Simulation summary

tetragonal Mo2B was studied in DFT (LDA), where its DOS near EF (about ±0.2 eV) equals 0.685 states/eV per atom.
hexagonal Ni3N (space group P6322, No. 182) (under biaxial strain of +2% in the (10-10) plane) was studied in HISS, where its DOS near EF (about ±0.2 eV) equals 0.333 states/eV per atom, its strain energy per atom equals 7.525 meV/atom and its mean biaxial stress (tension positive) equals 6.164 GPa.
cubic CrMn2Co (space group Fm-3m, No. 225) was studied in DFT-PBEsol (remark: doubtful), where its DOS near EF (about ±0.2 eV) equals 0.380 states/eV per atom, its mean Fermi speed equals 3.264 10⁵ m/s, its DOS spin polarization near EF equals 26.85 %, its largest on-site spin moment equals 2.362 μB, its magnetocrystalline anisotropy K per atom (K > 0 for an easy axis) equals 0.000 meV/atom and its K_MCA (> 0 for an easy axis) equals 0.000 MJ/m³.
tetragonal Ca2MgHgBi4 (space group I-4m2, No. 119) was studied in DFT-r2SCAN (remark: doubtful: the k-mesh, or the interpolation on it, may be too coarse), where its DOS near EF (about ±0.2 eV) equals 0.152 states/eV per atom.